DFT results

| Compound | Space group | System | expt. | Functional | Remark | Result |
|---|---|---|---|---|---|---|
| Rh(211) with adsorbed BO | - | - | - | RPBE//rev-vdW-DF2 | the same calculation in rev-vdW-DF2 missed its lab check | formation energy referenced to gas-phase BH3, H2O and H2 -2.24 eV |
| gaseous PbCl⁻ | - | triplet, anion of: lead monochloride | - | ωB97M-V//ωB97X-D3(BJ) | the singlet is spin-contaminated, so the true gap is probably about twice this | electronic energy of the singlet state with respect to the triplet state 0.18 eV |
| m-HfO2 | - | Mg_{Hf}–Si_{Hf} complex, charge -2 | - | r2SCAN | - | q_Bader(O) for one atom 3.0 Å from the defect center (lower of 2 distinct values at this distance) -1.48 e; Bader charge of one O atom 3.0 Å from the defect center (higher value of the 2 types at that distance) -1.31 e; net atomic charge from Bader analysis for one Hf atom 3.1 Å from the center of the defect 2.62 e; net atomic charge from Bader analysis for one O atom 3.3 Å from the center of the defect -1.30 e; net atomic charge from Bader analysis for one O atom 3.6 Å from the center of the defect -1.37 e; net atomic charge from Bader analysis for one O atom 3.7 Å from the center of the defect -1.29 e |
| reaction Ru(acac)3* → Ru(CH3C(O)CHC(CH2)O)(acac)2* + H* on Ru(0001) precovered with 12.6 Si per nm² | - | 1.59 nm² cell, acac: acetylacetonate | - | rev-vdW-DF2 | this method missed its lab check on clean surfaces' barriers; the layer has a lower arrangement that the search missed; the barrier may be far too high, as the path may not begin at the reactant's lowest pose; the surface itself rearranges; the layer rearranges into a lower form than its reference; the search may have missed a lower arrangement of the layer; only an estimate, as no saddle converged; it binds differently on the clean surface | change in apparent activation energy relative to the clean surface, both measured from the gas phase 2.50 eV |
| gas-phase dissociative electron attachment e⁻ + ZrMeF → ZrF + CH3⁻ | - | - | - | ωB97M-V//ωB97X-D3(BJ) | not checked against measurements; a ground state's spin is unsure | 0 K thermochemical limit for the reaction 2.84 eV |
| an isolated pair of neutral In and Ba atoms | - | lowest electronic state found, relative to the separate atoms | - | scalar-relativistic MP2 | not checked against measurements | energy relative to the separated atoms at R = 2.8 Å -0.042 eV |
| the reaction Ru(dmbd)(CO)* → Ru(CO)* + dmbd* on Al-terminated RuAl(100) | - | dmbd: 2,3-dimethylbutadiene | - | rev-vdW-DF2 | this method missed its lab check; a much lower path may exist; only an estimate, as no saddle converged | activation barrier relative to the adsorbed reactant 1.59 eV |
| gas-phase ion-pair formation e⁻ + ZrCpF → ZrF⁺ + Cp⁻ + e⁻ | - | - | - | ωB97M-V//ωB97X-D3(BJ) | not checked against measurements | 0 K thermochemical limit for the reaction 9.54 eV |
| tetragonal P4mm PbTiO3(001) slab between two VN(001) contacts held at the same potential | - | 17 cation planes thick, ending in TiO2, rock-salt VN strained to fit the film, abrupt single-domain model | - | LDA on r2SCAN+rVV10 geometries | the same calculation in r2SCAN+rVV10 missed its lab check; the electrode is strained by up to 5.3%; sensitive to the k-mesh; carriers spilled into the film in r2SCAN+rVV10, so barriers and fields reflect a pinned band edge, not the interface; includes any change in the interface's bonding | ΔΦ_B for electrons (P away from electrode − P toward electrode) 0.50 eV |
| zinc-blende GaP | F-43m | Ti on Ga's site, charge +1, no free-carrier scattering, 1e20 defects/cm³ | - | HSE06 (partly with r2SCAN force constants) + T-matrix and Boltzmann transport | the same calculation in r2SCAN missed its lab check on dopants that give free carriers; the defect's scattering is probably a little low; from a small supercell, whose images affect the defect strongly | mean defect scattering rate of 0.5 THz phonons 0.021 ns⁻¹; mean defect scattering rate of 1 THz phonons 0.38 ns⁻¹; mean defect scattering rate of 1.5 THz phonons 2.4 ns⁻¹; mean defect scattering rate of 2 THz phonons 9.9 ns⁻¹; mean defect scattering rate of 3 THz phonons 42 ns⁻¹ |
| ion-pair process e⁻ + Pt(CO)2(NH3) → [Pt(CO)(NH3)]⁻ + [CO]⁺ + e⁻ (gas phase) | - | - | - | CCSD(T)//ωB97X-D3(BJ) | not checked against measurements | 0 K thermochemical limit for the reaction 13.98 eV |
| two-atom system of uncharged Ga and Os in free space | - | lowest electronic state found, relative to the separate atoms | - | scalar-relativistic ωB97M-V | not checked against measurements | energy relative to the separated atoms at R = 0.35 Å 8166.6 eV; energy relative to the separated atoms at R = 0.4 Å 5543.3 eV; energy relative to the separated atoms at R = 0.45 Å 3897.1 eV; energy relative to the separated atoms at R = 0.5 Å 2801.7 eV; energy relative to the separated atoms at R = 0.6 Å 1472.7 eV; energy relative to the separated atoms at R = 0.7 Å 803.7 eV |
| gas-phase reaction MoHCp(CO)3 → MoH(CO)3 + Cp | - | - | - | ωB97M-V//PBE0-D3(BJ) | not checked against measurements | reaction enthalpy at 298 K 495.3 kJ/mol |
| lone chromium atom on a free-standing one-layer 1T-HfSe2 membrane with one missing Se atom in the top face | - | - | - | r2SCAN+rVV10 | this method missed its lab check | binding energy at the most stable site, relative to the free atom (positive = bound) 2.45 eV; lowest-energy-site energy with respect to bulk chromium 1.30 eV; energy at the most stable site relative to an adatom on the pristine sheet -0.27 eV |
| interstitial O atom in the vicinity of the a-HfO2/a-InGaZn4O7 interface | - | 0.5 Å into the amorphous InGaZn4O7 from interface 1, bonded to 1 Ga + 1 Hf + 1 O at charge 0, bonded to 1 Ga + 1 Hf + 2 Zn at charge -2 | - | HISS | one site in one model; a metastable level in HSE06; the same calculation in HSE06 missed its lab check | thermodynamic transition level ε(-1/-2) relative to the valence band maximum of amorphous InGaZn4O7 2.20 eV |
| clean (111) surface of copper | - | reaction C5H9O2* + H2O → tBuCOOH + OH* at a full inhibitor layer of pivalic acid (bound by tBuCOOH → C5H9O2* + ½ H2; 3.4 per nm²), 1.48 nm² cell, gas at 10 Pa | - | transition-state theory on rev-vdW-DF2//r2SCAN+rVV10 | r2SCAN+rVV10 missed its lab check on layers' densities and losses; a higher saddle may lie on the way | Arrhenius activation energy at 250 °C, relative to the adsorbed state 0.63 eV; log10 k_fwd (k_fwd in s⁻¹, adsorbed reactant) at 250 °C 7.7; log10 of the reaction probability per impingement at T = 250 °C -3.1 |
| bare alpha-Al2O3 (0001) | - | surface O atom (bonded to 3 Al, and to Sn of the adsorbate; 0.1 Å below the adsorbate-free surface's top heavy atom; one of 3 alike) beside reacted SnCl4 (split into Cl3Sn (on Al and O) and Cl (on Al)), coverage 0.73 per nm² | - | r2SCAN+rVV10 | other products may be lower | O-Al bond length (min) 1.80 Å; max. O-Al bond distance 2.13 Å; r(O_surf–Sn_ads) 2.06 Å |
| Al(CH3)3 adsorbed on Al-terminated θ-CuAl2(001) precovered with 15.7 Al per nm² | - | 1.46 nm² cell | - | RPBE//rev-vdW-DF2 | the same calculation in rev-vdW-DF2 missed its lab check on clean surfaces; the surface itself rearranges; an adsorbed state may be short-lived | adsorption energy, with more negative values meaning stronger binding -0.03 eV; change in E_ads with respect to the pristine surface (positive = less strongly bound) 0.18 eV |
| amorphous Ga-Zn oxide (Ga:Zn = 5:1) | - | O atom (neighbours Ga at 1.82 Å (which has 4 O), Ga at 1.85 Å (4 O), Ga at 1.95 Å (5 O)), defect-free, quenched sample 1 | - | LAK ΔSCF on r2SCAN geometries | not checked against measurements; a learned potential made the glass | ΔBE(O 1s) relative to the O mean in the defect-free film 0.69 eV |
| Ag2Si2Sr | I4/mmm | - | - | RPBE + Boltzmann transport | the same calculation in r2SCAN missed its lab check | phonon-limited electrical resistivity along a at 295 K 13.7 uOhm cm; electron-phonon resistivity at 295 K along [001] 8.11 uOhm cm; ρ_ph,avg at 295 K (average over directions) 11.1 uOhm cm |
| gas-phase electron-impact dissociative ionization e + CClI → CI⁺ + Cl + 2e | - | - | - | CCSD(T)//ωB97X-D3(BJ) | - | 0 K thermochemical limit for the reaction 11.71 eV |
| TaBe2 | Fd-3m | - | a = 6.51 Å (MgCu2 type) | r2SCAN | - | lattice parameter a 6.508 Å |
| amorphous oxide with a metal composition of In:Ga:Zn = 10:1:1 | - | H atom (neighbours In at 1.98 Å (which has 5 O), In at 2.01 Å (5 O); nearest O at 2.44 and 2.48 Å) at interstitial H (charge -1; as H on metal; nearest metals In at 2.0 Å, In at 2.0 Å, In at 2.5 Å, In at 3.0 Å and Zn at 3.1 Å) | - | HSE06 on r2SCAN geometries | such values missed their lab check, which had only other elements; a learned potential made the glass; usually not the lowest form at this charge; the sign means little, as η is near 1 | quadrupolar coupling C_Q(²H) 0.030 MHz; quadrupole asymmetry parameter η 0.91 |
| adsorbate-free GaAs(110) | - | reaction Bi (adatom) + As (top layer) → Bi (top layer) + As (adatom) (an adatom's exchange into the top layer), 1.35 nm² cell | - | r2SCAN+rVV10 | not checked against measurements | reaction energy ΔE 0.84 eV |
| the reaction SiClN(CH3)2* → SiN(CH3)2* + Cl* on Si-terminated IrSi(011) (axes b < a < c) | - | - | - | harmonic transition-state theory on RPBE//rev-vdW-DF2 | - | log10 of the forward rate constant in s⁻¹ at 200 °C 3.5; log10 of the forward rate constant in s⁻¹ at 300 °C 5.1; log10 of the forward rate constant in s⁻¹ at 400 °C 6.2; log10 of the reverse rate constant in s⁻¹ at 300 °C, per site at unit coverages 7.5 |
| aqueous equilibrium [MoO3Cl]⁻ + Cl⁻ + H2O + H⁺ ⇌ [MoO2Cl2(OH)(H2O)]⁻ | - | - | - | ωB97M-V/SMD//B3LYP-D4 with 12 explicit outer waters plus a DLPNO-CCSD(T) correction found without them | not checked against measurements, and ωB97M-V/SMD's mean absolute error on binding constants is 1.8 log units | logarithmic equilibrium constant log K at 25 °C -1.9 |
| gas-phase reaction Si(nBu)(NMe2)3 → SiH(NMe2)3 + C4H8 | - | C4H8: 1-butene | - | transition-state theory on PBE0-D3(BJ) | not checked against measurements | log10(k∞/s⁻¹) at 200 °C -24.5; log10(k∞/s⁻¹) at 300 °C -18.0; log10(k∞/s⁻¹) at 400 °C -13.4 |
| bilayer of PtSSe (S-Pt-Se from the bottom) on H-MoTe2 sliding from AbA BcA to AbA CaB stacking | - | sites lettered from the bottom, anions in capitals, strained to a common lattice | - | rev-vdW-DF2 | not checked against measurements | lattice parameter 3.573 Å; Δ(V_vac,top − V_vac,bottom) 190.6 mV; switchable 2D polarization (half the absolute change in out-of-plane dipole moment per unit area) 0.844 pC/m |
| gaseous Nb(NEt2)2⁻ | - | triplet, anion of: bis(diethylamido)niobium | - | ωB97M-V//ωB97X-D3(BJ) | the singlet is spin-contaminated, so the true gap is probably about twice this | electronic energy of the singlet state with respect to the triplet state 0.36 eV |
| InGaZnO4 (amorphous, low density, 5.53 g/cm³) | - | O atom (bonded to 2 Ga and 1 Zn; 3.47 Å from the defect) at an O vacancy (charge +2; the missing O was bonded to 1 In and 3 Zn; nearest metals Zn at 2.1 Å, In at 2.2 Å, Zn at 2.7 Å, Zn at 2.8 Å and Ga at 3.3 Å) | - | HSE06 on r2SCAN geometries | such values missed their lab check; a learned potential made the glass; the sign means little, as η is near 1 | NQCC C_Q for ¹⁷O 5.39 MHz |
| CHCN(ads) → CH(ads) + CN(ads) on mixed-terminated (N/Ti) TiN(100) | - | - | - | optB88-vdW//rev-vdW-DF2 | not checked against measurements | ΔE_rxn (species adsorbed separately) 1.18 eV |
| reaction Ir(EtCp)(cod)* → Ir(EtCp)* + cod* on Ir(111) | - | cod: 1,5-cyclooctadiene | - | rev-vdW-DF2 | DFT didn't follow the whole path | length of the breaking Ir-C bond in the transition state 2.33 Å; imaginary frequency of the transition state (magnitude, rigid slab) 165 cm-1; net adsorbate charge at the transition state from Bader analysis 0.49 e; ZPVE correction to the forward barrier height -0.19 eV |